Computed values

formula  symmetry  method  remark  E_mix (ref. ScAu and ScCu, both Pm-3m) [meV/atom]
Sc₄Cu₃Au  Im-3m  PET-MAD-S 1.6 (machine-learned potential)  doubtful: the cell and its end members may not have kept one structure  4.762